Calculated properties

We ran r²SCAN on the (11-20) surface plane of SrY2S3 (P-3m1) (thickness t = 5.9 Å) and found that its density of states within about 0.2 eV of the Fermi energy is 0.477 states/eV per atom.
We ran LDA on the (11-20) surface plane of Nb4B2SnS (P-6m2) (thickness t = 8.2 Å) and found that its density of states within about 0.2 eV of the Fermi energy is 0.631 states/eV per atom.
When the (0001) surface plane of Mg4In3 (P63/m) (thickness t = 13.2 Å) is calculated with LDA (remark: doubtful), the density of states within about 0.2 eV of the Fermi energy is 0.338 states/eV per atom.
We ran HSE on the (110) surface plane of Ni4ZnAl3 (P4/mmm) (thickness t = 8.1 Å) and found that its density of states within about 0.2 eV of the Fermi energy is 0.390 states/eV per atom.
We ran GGA-PBEsol on the (010) surface plane of MgY3Ir3Zn2 (Amm2) (thickness t = 18.3 Å) and found that its density of states within about 0.2 eV of the Fermi energy is 0.434 states/eV per atom.
When the (110) surface of MgYPt2 (Fm-3m) (7.0 Å film) is calculated with r²SCAN (remark: doubtful), the density of states within about 0.2 eV of the Fermi energy is 0.270 states/eV per atom.
When the (101) surface plane of Ti2VGe2 (P4/mbm) (thickness t = 6.2 Å) is calculated with r²SCAN, the density of states within about 0.2 eV of the Fermi energy is 0.908 states/eV per atom.
When the (100) surface plane of BaPd4Ge4 (I4/m) (thickness t = 8.6 Å) is calculated with r²SCAN, the density of states within about 0.2 eV of the Fermi energy is 0.335 states/eV per atom.
When the (010) surface plane of TiMo2NbC4 (C2/m) (thickness t = 6.1 Å) is calculated with HSE, the density of states within about 0.2 eV of the Fermi energy is 0.363 states/eV per atom.
We ran GGA-PBEsol on the (10-10) surface plane of Ti5V7 (P-3m1) (thickness t = 4.3 Å) and found that its density of states within about 0.2 eV of the Fermi energy is 1.687 states/eV per atom.
We ran BEEF-vdW on Ca3Ag2Ge4 (C2/m) and found that its density of states within about 0.2 eV of the Fermi energy is 0.386 states/eV per atom.
When the (11-20) surface plane of Ru3RhPt2 (P3m1) (thickness t = 5.4 Å) is calculated with r2SCAN+D3(BJ), the density of states within about 0.2 eV of the Fermi energy is 1.537 states/eV per atom.
When the (001) surface plane of CrNi2 (I4/mmm) (thickness t = 21.3 Å) is calculated with HISS, the density of states within about 0.2 eV of the Fermi energy is 0.623 states/eV per atom.
We ran r2SCAN+SOC on the (100) surface plane of BaIr2BAs (I4mm) (thickness t = 7.9 Å) and found that its density of states within about 0.2 eV of the Fermi energy is 0.467 states/eV per atom.
When the (001) surface plane of CoAl12 (Im-3) (thickness t = 7.4 Å) is calculated with optPBE-vdW (remark: doubtful: the k-mesh, or the interpolation on it, may be too coarse), the density of states within about 0.2 eV of the Fermi energy is 0.505 states/eV per atom.
We ran r2SCAN+SOC on YZn2Ge2 (Cmcm) and found that its density of states within about 0.2 eV of the Fermi energy is 0.281 states/eV per atom.